Simulation summary

tetragonal Y₃PdLiAg [#139] was studied in BEEF-vdW, where its formation energy from the elements equals -0.37 eV atom⁻¹.
monoclinic Rb₂HfCl₂I₄ [#12] was studied in optB86b-vdW (remark: doubtful: it includes the strain energy of another functional's geometry), where its formation energy from the elements equals -1.77 eV atom⁻¹.
Within GGA-PBEsol, BaSr2Si6 [R-3] is found to have a formation energy from the elements of -0.42 eV atom⁻¹.
trigonal SrNi₂F₆ [#162] was studied in r²SCAN, where its formation energy from the elements equals -2.90 eV atom⁻¹.
tetragonal AlPtNiZn [#119] was studied in LDA (remark: doubtful: it includes the strain energy of another functional's geometry), where its formation energy from the elements equals -0.65 eV atom⁻¹.
Within r²SCAN, cubic ZrPdCu₄ [#216] is found to have a formation energy from the elements of -0.35 eV atom⁻¹.
Within r²SCAN+D3(BJ), orthorhombic Na₂PtSe₂ [#36] (remark: doubtful: it includes the strain energy of another functional's geometry) is found to have a formation energy from the elements of -0.97 eV atom⁻¹.
Within PET-OMat-S (machine-learned potential), BaGa2Sb [P4mm] is found to have a formation energy from the elements of -0.46 eV atom⁻¹.
cubic Cu₄InSn [#216] was studied in LDA (remark: doubtful: it includes the strain energy of another functional's geometry), where its formation energy from the elements equals 0.02 eV atom⁻¹.
tetragonal Ti₄AuAg [#123] was studied in r²SCAN, where its formation energy from the elements equals -0.22 eV atom⁻¹.
Ta5Ru [Cmmm] was studied in r²SCAN+SOC, where its formation energy from the elements equals -0.20 eV atom⁻¹.
Within r²SCAN+rVV10, NiAu4Cu [P4/mmm] is found to have a formation energy from the elements of 0.02 eV atom⁻¹.
orthorhombic BiSbIn₂O₆ [#31] was studied in HSE, where its formation energy from the elements equals -1.31 eV atom⁻¹.
RbPtF6 [R-3m] was studied in HSE (remark: doubtful: it includes the strain energy of another functional's geometry), where its formation energy from the elements equals -1.71 eV atom⁻¹.
tetragonal Au₂In₃Sb [#115] was studied in HSE, where its formation energy from the elements equals -0.19 eV atom⁻¹.
Within r²SCAN, orthorhombic Mg₂Cd₂SeTe₃ [#38] is found to have a formation energy from the elements of -0.87 eV atom⁻¹.